Computed values

N dangling bond backed by three Ga, with the N replaced by S, near the Al₂O₃/GaN(0001) interface, 1.2 Å inside GaN from interface 2, Al₂O₃/GaN on the (0001̄) N face / DFT (r2SCAN) (remark: one site in one model; shallow levels aren't counted) / stable charge across the gap of GaN 0.00 e
substitutional O on the N site near the interface of Si₃N₄ on the polar faces of GaN, 6.0 Å inside GaN from interface 2, Si₃N₄/GaN on the (0001̄) N face / HISS (remark: one site in one model; shallow levels aren't counted) / stable charge across the gap of GaN 1 e